hexagonal LaPdPb [P-62m, No. 189] by r2SCAN meta-GGA -> nearest neighbours (Pd–Pb) 2.90 Å, nearest neighbours (La–Pd) 3.17 Å
Ni3Pt4Al [I4/mmm] by r2SCAN meta-GGA -> nearest neighbours (Ni–Pt) 2.62 Å, nearest neighbours (Pt–Al) 2.63 Å
cubic Ba<sub>2</sub>LaNbO<sub>6</sub> [Fm-3m, No. 225] by r2SCAN meta-GGA -> nearest neighbours (Nb–O) 1.99 Å, nearest neighbours (La–O) 2.36 Å, nearest neighbours (Ba–O) 3.08 Å
KEuZnS3 [Cmcm] by r2SCAN+rVV10 -> nearest neighbours (Zn–S) 2.30 Å, nearest neighbours (Eu–S) 2.78 Å, nearest neighbours (K–S) 3.20 Å
tetragonal Sc<sub>3</sub>HfCu<sub>2</sub> [P4mm, No. 99] by r2SCAN meta-GGA -> nearest neighbours (Sc–Cu) 2.78 Å, nearest neighbours (Hf–Cu) 2.80 Å
trigonal K<sub>3</sub>Ag<sub>2</sub>CrF<sub>9</sub> [P-3m1, No. 164] by r2SCAN+U -> nearest neighbours (Cr–F) 1.91 Å, nearest neighbours (Ag–F) 2.20 Å, nearest neighbours (K–F) 2.84 Å
C17H12FN3OS2 [P-1] by r2SCAN+rVV10 -> nearest neighbours (C–H) 1.08 Å, nearest neighbours (C–O) 1.22 Å, nearest neighbours (C–N) 1.31 Å, nearest neighbours (C–F) 1.35 Å, nearest neighbours (C–C) 1.38 Å, nearest neighbours (C–S) 1.73 Å
orthorhombic TaNbC [Pnma, No. 62] by r2SCAN meta-GGA -> nearest neighbours (Ta–C) 2.17 Å, nearest neighbours (Nb–C) 2.18 Å